Calculated properties

[ωB97M-V/SMD//B3LYP-D4] P-O bond-breaking step in PSG wet etching by water alone (cluster model PO(OH)₂-OSi(OH)₃), +3 explicit H2O, pure H2O, associative (remark: this method missed its lab check): activation free energy at 25 °C (largest rise from the reactants or any earlier minimum) = 137.9 kJ mol⁻¹, base-10 logarithm of the per-bond Eyring rate (s⁻¹) in neat water at 25 °C = -11.4
[RPBE//rev-vdW-DF2] adsorbed cyclo-C(CHCH)CHCHCHCHCH on the (10-11) surface of ruthenium (remark: the same calculation in rev-vdW-DF2 missed its lab check): formation energy w.r.t. CH₄(g) + H₂(g) = 8.46 eV
[transition-state theory on optB88-vdW//r2SCAN+rVV10] amorphous Si3N4 with 4.3 NH2 and 4.3 NH per nm², reaction N-H* + MoCl5 → N-MoCl4* + HCl at a full inhibitor layer of benzenethiol (bound by PhSH + NH2* → C6H5S* + NH3; 3.4 per nm²), 1.16 nm² cell, gas at 10 Pa (remark: not checked against measurements; its edge-sharing tetrahedra may be unusually reactive; one patch of a glass that a learned potential made; the slab has a lower form; with estimated vibrations): lg(r_net / s⁻¹) per site, competing pathways excluded, T = 250 °C = -20.3, lg(r_net / s⁻¹) per site, competing pathways excluded, T = 400 °C = -16.3, lg(r_net / s⁻¹) per site, competing pathways excluded, T = 550 °C = -13.7
[r2SCAN] planar-constrained hexagonal h-AlN with 25% of the cations replaced by Ca and 12.5% by Ta, fully relaxed, single Al₃₀Ca₁₂Ta₆N₄₈ SQS (remark: not checked against measurements): energy above the wurtzite phase = 167.8 meV per formula unit
[PBE0-D3(BJ)//ωB97X-D3(BJ)] gaseous Y(EtCp), name: (ethylcyclopentadienyl)yttrium (remark: a ground state's spin is unsure): ΔE_elec(triplet − singlet) = 0.12 eV
[PBEsol (partly with r2SCAN force constants) + T-matrix] 3C-SiC [F-43m], W on Si's site, charge +2 (remark: not checked against measurements; the defect's scattering is probably a little low; a weak resonance can come from the cell's size; from a small supercell, whose images affect the defect strongly): phonon-scattering resonance frequency f_res = 3.9 THz
[HISS] N on O's site with added F near the interface of amorphous SiO₂ on amorphous InGaZnO₄ (model 2), a-InGaZnO₄ side of interface 1, d = 1.5 Å (remark: one site in one model; includes a wider rearrangement of the stack; not checked against measurements): E_reaction (passivation, F₂ reservoir) at EF = E_midgap of amorphous InGaZnO₄, negative for exothermic = -2.70 eV, ΔE_pass for HF → passivated defect + 1/2 H₂, EF at midgap of a-InGaZnO₄ (negative = exothermic) = 0.34 eV
[ωB97M-V//ωB97X-D3(BJ)] dissociation of MoCl₂Br₃⁻ into MoCl₂Br₂ and Br⁻ in the gas phase (remark: not checked against measurements): 0 K dissociation energy = 2.20 eV
[HSE06-D3(BJ)//r2SCAN+rVV10] amorphous HfO2 with 6.7 OH per nm², reaction SiMe3Cl → SiMe3* + Cl* (SiMe3Cl = chlorotrimethylsilane), 1.19 nm² cell (remark: not checked against measurements; one patch of a glass that a learned potential made): ΔEr for forming the adsorbed products from the non-interacting reactants, with the surface annealed = -1.76 eV
[transition-state theory on rev-vdW-DF2//r2SCAN+rVV10] methylated amorphous SiO₂ with 2.8 Si-CH₃/nm² and 1.4 OH/nm² (model of SiOCH), dicarbonyl(cyclopentadienyl)(ethyl)ruthenium adsorbed on a full inhibitor layer of bis(dimethylamino)dimethylsilane (bound by SiMe2(NMe2)2 + H* → SiC4H12N* + C2H7N; 0.7 per nm²), surface cell area 1.45 nm² (remark: not checked against measurements; one patch of a glass that a learned potential made; the slab may have a lower form; with estimated vibrations): log10 of the molecular desorption rate constant in s⁻¹ at 150 °C = 12.2
[r2SCAN+rVV10//rev-vdW-DF2] dissociation of adsorbed SiHCl into adsorbed SiH and an adsorbed Cl atom on Si-terminated MnP-type RhSi(011) (axes b < a < c) (remark: not checked against measurements): energy change of the surface reaction, each species adsorbed on its own = -0.05 eV
[transition-state theory on r2SCAN-D4//PBE0-D3(BJ)] gas-phase reaction TaMe5 + HF → TaMe4F + CH4 (remark: not checked against measurements; the reactants first form a complex; the barrier from the reactants' complex may be much higher): log10 of the rate per molecule in s⁻¹ at a co-reactant partial pressure of 100 Pa and 200 °C = 4.5, log10 of the rate per molecule in s⁻¹ at a co-reactant partial pressure of 100 Pa and 300 °C = 4.3, log10 of the rate per molecule in s⁻¹ at a co-reactant partial pressure of 100 Pa and 400 °C = 4.1